Formula & Case & Functional & Remark & Result \\
\hline
BH2F on Mo(110) with 23.2 preadsorbed B atoms per nm² & 1.12 nm² cell & RPBE//rev-vdW-DF2 & the same calculation in rev-vdW-DF2 missed its lab check on clean surfaces; a bond is so stretched that an adsorbate may be little more than its pieces & binding energy to the surface (negative if bound) -0.83 eV; ΔΔE_ads vs. clean surface (positive = weaker binding) 0.65 eV \\
HfCl4 on fluorinated wurtzite ZnO(10-10) with 11.9 F/nm² & coverage 0.75 per nm², intact & ωB97M-V//r2SCAN+rVV10 & not checked against measurements; the surface is metastable, as it has a lower form; at best metastable, as a reacted form is lower in r2SCAN+rVV10; a bond of the surface opens & ΔE_ads (negative means binding) -2.48 eV \\